DFT results

HSE06 gives In on Zn's site next to N on O's site in wurtzite ZnO [P63mc] (charge +1, spin 1/2, about C1 symmetry, nucleus: Zn with 3 O at 1.95 to 1.99 Å and 1 N at 1.99 Å, 1.99 Å from the atom with the most spin) a zinc-67 nuclear quadrupole coupling constant (NQCC) of -8.41 MHz, a η_Q of 0.80, a Voronoi spin population of the atom of 0.024 electrons, a l = 0 projected spin population in the atom's PAW sphere of -0.003 electrons, a N_p↑ − N_p↓ in the atom's PAW sphere of 0.004 electrons and a d-orbital spin population in the atom's PAW sphere of 0.024 electrons.